First-principles data

According to DD-RSH-CAM, the Ga_Cd defect in Cd1 Mg3 Te4 [P-43m, No. 215] (an ordered alloy) has a distance from the Ga atom to its nearest neighbour, Te (charge +1) of 2.65 Å and a displacement of the Ga atom from the lattice site (charge +1) of 0.01 Å.